Calculated properties

According to ωB97X-D3(BJ), the vapor-phase conversion of SiCl4 and CH3 into SiCl3 and CH3Cl by an abstraction mechanism has a ΔS‡(298 K, 1 bar) relative to separated reactants on the doublet surface of -106.9 J/(mol K) and a ZPE correction to the doublet barrier height measured from the isolated reactants of 12.4 kJ mol⁻¹.
At the PBEsol ΔSCF on r2SCAN+rVV10 geometries level, a surface O atom (bonded to Si; accepting an H bond from N, accepting an H bond from O; 0.3 Å below the adsorbate-free surface's top heavy atom) beside reacted HfCp(NMe2)3 (turned into C11H25HfN3 (with H2 from the slab, on O)) on hydroxylated α-quartz SiO2(0001) (9.7 geminal OH/nm²) (coverage 0.70 × 10¹⁴ cm⁻²) (remark: its lab check passed, but had no case like this; other products may be lower) shows an O 1s core-level binding energy (CLBE, from the surface's pre-adsorption vacuum level, aligned to one measured peak) of 535.36 eV and an O 1s CLS relative to the substrate component of -2.62 eV.
According to r2SCAN+rVV10, SiMeCl3 adsorbed on bare NiAl(110) (intact molecule, surface coverage 1.08 nm^-2) (remark: at best metastable, as a reacted form is lower in r2SCAN+rVV10) has a surface distortion energy of 0.00 eV, an E_def(adsorbate) of 0.00 eV, an interaction term of the adsorption energy, with adsorbate and surface in their deformed geometries of -0.39 eV and a dispersion component of the adsorption energy from the nonlocal correlation functional of -0.29 eV.
At the optB88-vdW//rev-vdW-DF2 level, CH2CO* on Rh(111) (remark: the same calculation in rev-vdW-DF2 missed its lab check on binding energies) shows a Gibbs free energy change on adsorption (harmonic) at 200 °C and 10 Pa of -0.36 eV, a Gibbs free energy change on adsorption (harmonic) at 300 °C and 10 Pa of -0.09 eV and a Gibbs free energy change on adsorption (harmonic) at 400 °C and 10 Pa of 0.18 eV.
According to rev-vdW-DF2//r2SCAN+rVV10, the etch step *WOCl3 + *Cl → WOCl4(g) (the W is an adatom, and takes Cl from the terrace) on W(110) with a terrace Cl coverage of 3.5 nm⁻² (periodic surface cell, 1.13 nm² in area) (remark: not checked against measurements; the products lie above the transition state; the saddle covers only part of the step; the saddle may be that of another motion) has an activation energy referenced to the starting configuration of the path of 0.79 eV and an overall activation barrier including product desorption (maximum energy increase from any state to a subsequent one) of 5.54 eV.
At the DFT-LDA level, Pca2₁ HfO2 with 6.25% Nd on cation sites, compensated by vacancies on 1.56% of O sites (σ = 0, Hf30Nd2O63 SQS (one configuration), monodomain, direction 1 = longest axis, direction 3 = +P defined from the fluorite structure) (remark: not checked against measurements) shows a piezoelectric coefficient d33 of -3.1 pm/V, a piezoelectric coefficient d31 of -1.1 pm/V, a piezoelectric coefficient d32 of -2.2 pm/V, a piezoelectric coefficient d15 of -1.7 pm/V, a piezoelectric coefficient d24 of 7.5 pm/V and a d33,f (clamped film, along c) of -4.22 pm/V.
At the r²SCAN level, an O atom (bonded to 1 Ga and 2 Zn; 3.78 Å from the defect) at an O vacancy holding two H (charge +2; as one H on metal and a hydroxyl; the missing O was bonded to 3 In; nearest metals In at 2.0 Å, In at 2.1 Å, In at 2.3 Å, Zn at 3.1 Å and In at 3.2 Å) in amorphous-phase InGaZnO4 (remark: not checked against measurements; a learned potential made the glass; without the cell's charged background, about 0.2 eV higher per unit of positive charge; with the core hole its sign may differ) shows an initial-state oxygen 1s core-electron binding energy minus its mean value in the film without defects of -0.14 eV and an initial-state ΔBE(O 1s) vs. the same atom without the defect of 0.28 eV.
At the HSE level, a Si DB (Ge, O and Si back bonds) + H near the interface of HfO2/SiO2 with Si0.75Ge0.25(001) pseudomorphic to Si (0.6 Å into the Si0.75Ge0.25 from interface 1, its upper (001) face against SiO2) (remark: one site in one model; a lower structure may be missing; this method missed its lab check) shows an energy released on binding a free H atom, with the defect in charge state 0 both before and after of 3.51 eV, an energy gain upon attaching an isolated hydrogen atom with the electron chemical potential at the VBM of Si0.75Ge0.25 of 3.24 eV, an energy gain on capture of a neutral H atom from vacuum (Fermi level at the centre of the Si0.75Ge0.25 gap, positive if exothermic) of 3.51 eV and an energy released on binding a free H atom with the Fermi level at the bottom of the Si0.75Ge0.25 conduction band of 3.51 eV.
According to DD-PBE0, an interstitial N2 molecule in amorphous In-Zn oxide (In:Zn = 1:5) (at a site beside a void where it rests at charge 0 as an N2 molecule, with N bonded to no metal, and N bonded to In at 2.57 Å, Fermi level at the conduction band minimum, against N2 gas) (remark: a learned potential made the glass; not checked against measurements; without dispersion; one site in one model) has an E^f (q = 0) of 1.33 eV.
At the GGA-PBEsol level, Sc-doped wurtzite GaN with Sc on 41.7% of cation sites ((0001) film, -3% biaxial strain, one Ga28Sc20N48 SQS) (remark: the same calculation in r2SCAN+rVV10 missed its lab check) shows an electronic dielectric constant in the basal plane of 6.26 and an electronic dielectric constant along [0001] of 6.47.
At the r2SCAN on HSE06 geometries level, a P_Si-v_N pair in beta-trisilicon tetranitride (charge -3, spin 1/2, on the N site with 3 Si at a mean 1.74 Å, about Cs symmetry, nucleus: N with 2 Si at 1.62 to 1.63 Å, 2.75 Å from the atom with the most spin) (remark: its atoms moved far from the named sites; in a test radical the isotropic part was over 25% off the all-electron value) shows an isotropic part of the nitrogen-14 hyperfine tensor of 49.0 MHz and a ¹⁴N anisotropic hyperfine constant b (A∥ = a + 2b) of 5.61 MHz.
According to HSE, Cu on Zn's site in wurtzite ZnO (P63mc) (charge 0, spin 1/2, about Cs symmetry, nucleus: O with 1 Cu at 1.89 Å and 3 Zn at 1.99 Å, 1.89 Å from the atom with the most spin) (remark: its structure isn't quite that of the measured centre) has a ¹⁷O Fermi contact term of -42.3 MHz, an anisotropic part b of the ¹⁷O hyperfine interaction (A∥ = a_iso + 2b) of -17.5 MHz, a ¹⁷O CQ of -1.81 MHz, a η of 0.02, a spin density integrated over the atom's Voronoi cell of 0.099 electrons and a PAW-sphere s spin population of the atom of 0.005 electrons.